Simulation summary

## tetragonal CaMgAu5 (space group I-4m2)
r2SCAN+D3(BJ)-ATM+SOC results
electronic DOS in a window of about ±0.4 eV centered on the Fermi energy: 0.334 states/eV per atom

## monoclinic YRhBi2 (space group C2/m), Ag_{Rh}, 1 in 8
HSE06 results
remark: doubtful: the cells may differ in a second way, such as a distortion that only some of them made, so their differences needn't come from the stated change
electronic DOS in a window of about ±0.4 eV centered on the Fermi energy: 0.397 states/eV per atom

## Sn3Ge4Si5 (space group P1), neutral Ge vacancy (site 4 of 4), 24-atom cell
HSE06 results
electronic DOS in a window of about ±0.4 eV centered on the Fermi energy: 0.153 states/eV per atom

## monoclinic Lu4Al3GaC4 (space group Cm)
r2SCAN results
electronic DOS in a window of about ±0.4 eV centered on the Fermi energy: 0.115 states/eV per atom
G_VRH: 92.83 GPa
Young's modulus (Voigt–Reuss–Hill average): 219.1 GPa
formation energy referenced to the Cmcm phases of LuAlC and LuGaC: -1.369 meV/atom
Poisson's ratio ν_H in the Hill approximation: 0.180
longitudinal wave speed c_L in a polycrystal: 5.399 km/s